DFT results

We ran DFT-LDA on ZnAl2SiN4 (Pm, monoclinic) and found that its ΔE_f is -1.32 eV atom⁻¹.

When Ca2CdBi2 (Cmc2_1, orthorhombic) is calculated with r2SCAN meta-GGA, the ΔE_f is -0.81 eV atom⁻¹.

We ran r2SCAN meta-GGA on Ti3NbCo4Ni2Al2 (Cm, monoclinic) and found that its ΔE_f is -0.34 eV atom⁻¹.

We ran PBEsol+D3(BJ) on SrGaAlSe4 (P4/nbm) and found that its ΔE_f is -1.13 eV atom⁻¹.

When BaSr3ZnAu (Pmm2, orthorhombic) is calculated with r2SCAN meta-GGA, the ΔE_f is -0.26 eV atom⁻¹.

When Y2Ga2AlN5 (R-3m, rhombohedral) is calculated with r2SCAN meta-GGA, the ΔE_f is -0.96 eV atom⁻¹.

We ran r2SCAN meta-GGA on TaPtCoAl (P4mm, tetragonal) and found that its ΔE_f is -0.61 eV atom⁻¹.

When Bi2S2Se (R3m, rhombohedral) is calculated with MACE-MPA-0+D3(BJ) (machine-learned potential), the ΔE_f is -0.48 eV atom⁻¹.

When MgCd2STe2 (I-4m2) is calculated with DFT (PBEsol), the ΔE_f is -0.58 eV atom⁻¹.

We ran SevenNet-0+D3(BJ) (machine-learned potential) on BaZrP2O8 (P-3m1) and found that its ΔE_f is -2.90 eV atom⁻¹.

We ran r2SCAN meta-GGA on Nb4GeSiN2 (P-6m2) and found that its ΔE_f is -0.76 eV atom⁻¹.

We ran PET-OMAD-S (machine-learned potential) on La2PdPt (Amm2) (remark: doubtful: it relaxed to a cell whose proportions differ from the given one's by over 8%) and found that its ΔE_f is -1.02 eV atom⁻¹.

Experiment gives GaAsO4 (P3121) a formation enthalpy of -240.6 kcal/mol (298 K). When GaAsO4 (gallium orthoarsenate) (I4_1/amd, tetragonal) is calculated with r2SCAN meta-GGA, the ΔE_f is -1.46 eV atom⁻¹.

When Zr3Ir6Fe2Co (C2/m, monoclinic) is calculated with optB88-vdW (remark: doubtful: it includes the strain energy of another functional's geometry), the ΔE_f is -0.55 eV atom⁻¹.

We ran PET-OMat-S (machine-learned potential) on Al8AsN7 (F-43m, cubic) and found that its ΔE_f is -1.07 eV atom⁻¹.

We ran HSE06+D3(BJ) on AlZn3GaSe6 (R3m, rhombohedral) and found that its ΔE_f is -0.76 eV atom⁻¹.

We ran r2SCAN meta-GGA on β-lithium antimonide and found that its ΔE_f is -0.75 eV atom⁻¹.

We ran SOGGA on LaZnAsN (R3m, rhombohedral) and found that its ΔE_f is -0.72 eV atom⁻¹.

We ran SevenNet-l3i5 (machine-learned potential) on AlPOTeSe2 (P1, triclinic) and found that its ΔE_f is -0.77 eV atom⁻¹.

We ran r2SCAN meta-GGA on Ba2AuP (R3m, rhombohedral) and found that its ΔE_f is -1.03 eV atom⁻¹.

We ran r2SCAN meta-GGA on Ni2In (Fd-3m) and found that its ΔE_f is -0.01 eV atom⁻¹.

We ran r²SCAN+SOC on InBAl3Sb5 (Imm2, orthorhombic) and found that its ΔE_f is -0.02 eV atom⁻¹.

When In6Al2N5As3 (Cm, monoclinic) is calculated with DFT-LDA (remark: doubtful: it includes the strain energy of another functional's geometry), the ΔE_f is -0.27 eV atom⁻¹.

When Cs2La2ZnCdTe6 (Amm2) is calculated with PET-OMat-S+D3(BJ) (machine-learned potential), the ΔE_f is -1.12 eV atom⁻¹.